DFT results

Al8P5Bi2As (Pm) was studied in MACE-MPA-0 (machine-learned potential), where its ΔHf equals -0.36 eV/atom.
The neutral boron vacancy in titanium iridium boride Ti₂Ir₆B (#123) (supercell of 36 atoms) was studied in r2SCAN, where its avg. 1NN radial relaxation around the defect (+ outward, − inward) equals -0.080 Å and its largest host-atom relaxation distance equals 0.087 Å.
Ca4Al3GaO10 (Cm) was studied in MACE-MPA-0+D3(BJ) (machine-learned potential), where its ΔHf equals -3.12 eV/atom.
Within r2SCAN, a sheet of TaW2S3Se3 (Cm) (3 layers) (remark: doubtful) is found to have a work function Φ of 5.34 eV.
An isolated sheet of calcium lead bromide Ca₂PbBr₆ (#12) (2-layer) was studied in r2SCAN+D3(BJ), where its CBM depth below vacuum equals 3.26 eV.
Within HSE06, the (001) facet of barium copper hafnium selenide BaCu₂HfSe₄ (#23) (12.7 Å thick film) is found to have an E_surf of 0.17 J/m^2.
Iridium-site gold in Nb-Ir-Ni compound Nb₆IrNi (#200) (substitution level 1/4) was studied in PBEsol, where its substitutional energy equals 1.34 eV.
Within PBEsol, the neutral nickel vacancy (site 2 of 3) in Ru-Co-Ni-Al compound RuCo₂Ni₃Al₆ (#107) (24-atom supercell, referenced to the pure elements) is found to have a ΔEf of 1.61 eV.
Iron-site copper (13-fold site) in ordered Fe₂CoSn₀.₅Si₀.₅ (#115) (substitution level 1/16) was studied in r2SCAN, where its length of lattice vector a equals 4.055 Å, its unit-cell edge length c equals 5.904 Å, its avg. dopant–NN distance (13 neighbors) equals 2.647 Å and its relative variation of the volume per atom equals 0.369 %.
Within HSE06, the (110) surface of Sc2O (I41/amd) (10.8 Å film) (remark: doubtful: it includes the strain energy of another functional's geometry) is found to have an E_surf of 1.69 J/m^2.
Nitrogen-site selenium in Li₈N₂Te (#109) (substitution level 1/8) was studied in r2SCAN, where its length of lattice vector a equals 7.337 Å, its unit-cell edge length c equals 10.36 Å, its avg. dopant–NN distance (9 neighbors) equals 2.500 Å and its relative variation of the volume per atom equals 6.571 %.
Neutral antimony on the arsenic site in ordered GaP₀.₅As₀.₂₅Sb₀.₂₅ (#6) (32-atom supercell, referenced to the pure elements) was studied in PET-OMAD-S+D3(BJ) (machine-learned potential), where its ΔEf equals 0.59 eV.
Within PBEsol, indium-site tin (site 1 of 3) in In₃Ga₃P₂Sb₄ (#8) (substitution level 1/9) is found to have a substitutional energy of 0.21 eV.
Within WC, the neutral iron vacancy in barium magnesium iron oxide Ba₃MgFe₂O₉ (#164) (supercell of 30 atoms) is found to have a net spin magnetic moment per cell of 2 μ_B and a max. atomic spin moment ms of 2.275 μ_B.
Tellurium-site iodine (site 1 of 2) in ordered PtS₀.₂₅Se₁.₂₅Te₀.₅ (#156) (substitution level 1/6) was studied in HSE06+D3(BJ) (remark: doubtful: it includes the strain energy of another functional's geometry), where its substitutional energy equals 0.80 eV.
The neutral magnesium vacancy in Mg-Sc-Pd compound Mg₂ScPd₃ (#123) (supercell of 48 atoms) was studied in HSE06, where its density of states within about 0.4 eV of the Fermi energy equals 0.361 states/eV per atom.